First-principles data

Within DFT (r2SCAN), chromium at the coincidence-lattice interface of copper (111) with the (0001) face of β-phase Si3N4 (one solute atom per 0.50 nm², matched at 9:1 surface cells, rotated by 0°, Si3N4 strained by -0.3% and -0.3%) (remark: this method missed its lab check; an idealized interface, with no sites tried inside the Si3N4; the conductor would break within itself first; the fracture surfaces are metastable) is found to have a Rice-Wang change in the work of separation per solute atom (negative if embrittling) (solute on the Cu fracture surface) of 0.41 eV and a change in the work of separation per area (solute on the Cu fracture surface) of 0.13 J/m². Within rev-vdW-DF2//r2SCAN+rVV10, initially bare Ir(111), after adsorbing 11.8 F per nm² (0.76 nm² cell) (remark: r2SCAN+rVV10 missed its lab check on level shifts) is found to have a work function of 8.23 eV and a change in work function from the unmodified surface of 2.46 eV. Within ωB97X-D3(BJ), gaseous AuBr⁻ (doublet, anion of: gold monobromide) is found to have a Au-Br distance of 2.532 Å. Within transition-state theory on rev-vdW-DF2//r2SCAN+rVV10 (no better than guessing on published processes), the initial uptake of MoO2Cl2 after the inhibitor (dimethylamino)trimethylsilane (100 Pa; a layer with a one-molecule gap in each cell wherever it stays) on dimerized Si(100) (2×1) with one Si-Cl bond on every dimer atom vs. a-HfO2 with [OH] = 6.7 nm⁻² (precursor at 10 Pa) (remark: this method missed its lab check on sticking probabilities; first steps on ideal surfaces, not a film's selectivity; one patch of a glass that a learned potential made; the limits are for a further step that takes 1 s or no time; this approach missed its lab check on selectivity) is found to have a lower limit of log10 of the uptake rate on Cl-terminated Si over that on HfO2 (250 °C) of -14.7 and a upper limit of log10 of the uptake rate on Cl-terminated Si over that on HfO2 (250 °C) of -7.7. Within PBEsol ΔSCF on HSE06 geometries, a Si atom (bonded to 1 H at 1.49 Å and 4 O at 1.69 to 1.75 Å; bonded to the added H; 4.3 Å into the amorphous SiO2 from the interface) at interstitial H (charge -1; 5.3 Å into the amorphous SiO2 from the interface) in a stack of SiO2 on Si(001) under 1.5% biaxial tension (remark: atoms' shifts narrowly missed their lab check; one small model of the interface; the frozen core made Si's shifts 12% too large in test molecules) is found to have a core-level Si 2p binding-energy shift (relative to the same atom without the defect) of -2.24 eV, an initial-state part of the Si 2p shift (relative to the same atom without the defect) of -2.08 eV and a final-state (screening) part of the Si 2p shift (relative to the same atom without the defect) of -0.16 eV. Within r2SCAN on HSE06 geometries, Os on Ga's site in InGaZnO4 (P2/m) (Ga and Zn ordered in rows, charge +3, spin 1, about Cs symmetry, nucleus: O with 1 Ga at 1.93 Å, 1 Os at 2.06 Å and 2 Zn at 2.10 Å, 2.06 Å from the atom with the most spin) is found to have a net spin on the atom (in its Voronoi cell) of 0.041 electrons. Within r2SCAN+rVV10//rev-vdW-DF2, NH adsorbed on the Rh (211) facet (remark: the same calculation in rev-vdW-DF2 missed its lab check; the slab's lower magnetic state isn't used) is found to have a formation energy (against NH3(g) and H2(g)) of -0.26 eV. B at the (10-11)[1-210] symmetric tilt grain boundary in hcp Ru (one solute atom per 0.66 nm²) was studied in DFT (r2SCAN) (remark: not checked against measurements), where its free-surface segregation energy from an interstitial site in bulk Ru (negative if bound) (solute at its most stable site on either fracture surface) equals -2.28 eV.